Computed values

We ran r2SCAN+rVV10 on α-MoO3(010) (initially bare) at a coverage of 3.1 HCl/nm² (lateral cell area of 1.29 nm²) (remark: a rebuilt layer, which a real surface needn't reach; from a provisional projection; the slab may be too thin) and found that its initial mean ICOHP of the O–Mo back bonds that survive modification, for surface O that ends up lifted and bonded to 2 added H is -9.18 eV and its mean ICOHP per surviving O–Mo back bond on the modified surface (lifted surface O bonded to 2 of the added H atoms) is -2.60 eV.